{"formula": "ordered MgSe0.75S0.25", "sg": "#31", "case": "F-for-Se substitution (F_Se), Wyckoff 4b, (x, y, z) = (0.25, 0.33, 0.12)", "xc": "DFT-HSE06", "transition level above valence band (+1/0) [eV]": 3.10, "transition level below conduction band (+1/0) [eV]": 0.76, "transition level above valence band (0/-1) [eV]": 3.34, "transition level below conduction band (0/-1) [eV]": 0.52}
{"formula": "F2 Na1 O2 V1", "sg": "#4", "case": "H interstitial defect (H_i)", "xc": "r²SCAN with HSE06 band edges", "remark": "further charges may be stable", "unpaired electrons (charge +1)": 0.00, "unpaired electrons (charge 0)": 1}
{"formula": "melilite-type strontium zinc silicate(100) surface", "case": "O-terminated, with Sr beneath, from the bulk band edges", "xc": "DFT-r2SCAN", "electron affinity [eV]": 2.36}
{"formula": "GaAl3N4", "sg": "Pm", "case": "interstitial N", "xc": "r²SCAN with HSE06 band edges", "zero phonon line (electron capture at charge 0) [eV]": 2.13, "relaxation energy (electron capture at charge 0) [eV]": 0.88, "mean phonon energy (electron capture at charge 0) [meV]": 94, "lower bound on the Huang Rhys factor (electron capture at charge 0)": 9.4, "classical barrier to nonradiative capture (electron capture at charge 0) [eV]": 0.44, "emission peak if radiative (electron capture at charge 0) [eV]": 1.24}
{"formula": "pyrochlore scandium disilicate", "sg": "#227", "case": "Si-on-Sc antisite (Si_Sc), defect formation energy minimized over growth conditions", "xc": "r²SCAN with HSE06 band edges", "formation energy with Fermi level in mid gap [eV]": 1.32}
{"formula": "Cu2 Te3 Ti1", "sg": "#12", "case": "Cu-on-Ti antisite (Cu_Ti)", "xc": "r²SCAN with HSE06 band edges", "remark": "further charges may be stable", "unpaired electrons (charge -2)": 1}
{"formula": "Bi1 In3 S4", "sg": "#9", "case": "S-on-Bi antisite (S_Bi)", "xc": "r²SCAN+rVV10 with HSE06 band edges", "transition level above valence band (+1/-1) [eV]": 0.98, "transition level below conduction band (+1/-1) [eV]": 0.22}
{"formula": "inverse spinel magnesium indium oxide(001) surface", "sg": "#91", "case": "terminated by a half layer of In, with O, MgInO3, In, MgInO3, O, In and MgInO4 beneath, from the bulk band edges", "xc": "DFT-HSE06", "ionization potential [eV]": 7.10}
{"formula": "CaScIrO6", "sg": "P-31c", "case": "(10-12) surface, ending in O over O, O and O", "xc": "DFT-r2SCAN", "moment within spheres of topmost atoms (Ir) [μB]": 0.55}
{"formula": "Be1 Sb2 Sn1(101) surface", "sg": "#122", "case": "terminated by a half layer of Sb, with Be beneath", "xc": "r²SCAN+rVV10", "outer atoms move out from slab middle (Sb) [Å]": -0.09}
{"formula": "high quartz (silica)", "xc": "DFT-r2SCAN", "theoretical band gap [eV]": 6.29, "experimental value": "SiO2 (phase not stated): band gap 9.0 eV (indirect)"}
{"formula": "Mg2V2O7", "sg": "C2/c", "case": "(001) surface, ending in Mg over O, from the bulk band edges", "xc": "DFT-HSE06", "ionization potential [eV]": 8.65}
{"formula": "wurtzite-derived Mg2PN3", "case": "N vacancy (V_N), Wyckoff site 8b, x = 0.14, y = 0.2, z = 0.55, growth conditions minimizing the defect formation energy", "xc": "r²SCAN with HSE06 band edges", "remark": "further charges may be stable", "formation energy with Fermi level in mid gap [eV]": 2.54}
{"formula": "alpha-Al2O3", "sg": "R-3c", "case": "Y on Al's site next to Y on Al's site", "xc": "DFT-r2SCAN", "transition level above valence band (+2/+1) [eV]": -0.36, "transition level above valence band (+1/0) [eV]": 0.08, "transition level above valence band (0/-1) [eV]": 7.04}
{"formula": "CuAuSe4", "sg": "P21/m", "case": "(001) surface, ending in Se over Cu, from the bulk band edges", "xc": "DFT-HSE06", "ionization potential [eV]": 5.31}
{"formula": "C20H44Li2N4(10-1) surface", "sg": "#2", "case": "terminated by H (out of C2H3), with H, H, CH, H, H, C2H2 (out of C2H3) and H beneath, from the bulk band edges", "xc": "r²SCAN+rVV10", "ionization potential [eV]": 3.63}